{"compound": "hexagonal tungsten hafnium sulfide (WHfS4)", "space_group": "P-6m2", "system": "same cell size and shape as WMoS4", "method": "LDA", "calculated VBM–CBM gap [eV]": 0.00}
{"compound": "trigonal indium gallium aluminum nitride (In5Ga2AlN8)", "space_group": "P3m1", "method": "HSE06", "calculated minimum direct band gap [eV]": 1.279}